DFT results

Calculations on Cd2Rb2O3(11-3) surface [P21/c, no. 14] with r²SCAN yield a surface energy of 0.5 J/m2. With r2SCAN+rVV10, we obtain for AlAuSe2(211) surface [P42/m, no. 84] a surface energy of 0.4 J/m2. Calculations on the (100) surface of ZnGaGeAs3 [P2221] with r²SCAN yield a surface energy of 0.9 J/m2. Calculations on OsGe2(10-1) surface [C2/m, no. 12] with r²SCAN yield a surface energy of 1.2 J/m2.